vdW-DF2 predicts that a neutral missing lanthanum atom (v_{La}) in La2CrIr3P4 [P-4m2] (30-atom simulation cell) (remark: not the ground state) has a DOS within ~0.4 eV of EF of 0.462 states/eV per atom, a spin polarization near the Fermi level of -0.82 % and a largest local magnetic moment (spin contribution) of 2.803 μB.